According to HISS, CsVCl6 (F-43m) has a calculated bandgap of 2.63 eV.

According to HSE06, Ge2BiSb3Te8 (Pm) has a calculated bandgap of 0.67 eV.